Calculated properties

an O vacancy in amorphous InGaZnO4 (cooled at 3 K/ps), 168-atom sample no. 1 by HISS (remark: a learned potential made the glass; not checked against measurements) → long-range migration barrier from the deepest site (charge +2) 1.64 eV
H_i defect in amorphous In-W oxide, cation ratio In:W = 5:1, N = 165 atoms, sample 4 by HISS (remark: a learned potential made the glass; the activation energy is too high, to judge by measurements on In-Ga-Zn oxides) → long-range migration barrier from the deepest site (charge +1) 1.62 eV
interstitial H in amorphous In2O3 (in cells of 150 atoms), N = 150 atoms, sample 4 by DD-PBE0 (remark: a learned potential made the glass; the activation energy is too high, to judge by measurements on In-Ga-Zn oxides) → long-range migration barrier from the deepest site (charge +1) 1.35 eV
H interstitial in amorphous In-Ga-Zn-O (In:Ga:Zn = 3:1:2), N = 168 atoms, sample 3 by DFT-r2SCAN (remark: a learned potential made the glass; the activation energy is too high, to judge by measurements; corrected for the glass's own relaxation) → long-range migration barrier from the deepest site (charge +1) 1.22 eV
interstitial H in amorphous In-Ge oxide (In:Ge = 5:1), 155-atom sample no. 6 by DD-PBE0 (remark: a learned potential made the glass; the activation energy is too high, to judge by measurements on In-Ga-Zn oxides) → long-range migration barrier from the deepest site (charge +1) 1.23 eV
H interstitial in amorphous In-Sn-Zn-O (In:Sn:Zn = 4:1:1), N = 150 atoms, sample 6 by HSE06 (relaxed in HSE06) (remark: a learned potential made the glass; the activation energy is too high, to judge by measurements on In-Ga-Zn oxides) → long-range migration barrier from the deepest site (charge +1) 1.57 eV
H interstitial in amorphous In-Ga-Mg-O (In:Ga:Mg = 1:1:1), N = 154 atoms, sample 2 by HISS (remark: a learned potential made the glass; the activation energy is too high, to judge by measurements on In-Ga-Zn oxides) → long-range migration barrier from the deepest site (charge +1) 1.19 eV